With ωB97X-D3(BJ), we obtain for the pre-reactive complex for gas-phase ligand exchange between SnHCl and BH3 to form SnH2 and BH2Cl (total electron spin 0) a B-Cl distance (bond that the reaction forms) of 3.68 Å and a B-Cl Mayer bond order (bond that the reaction forms) of 0.02.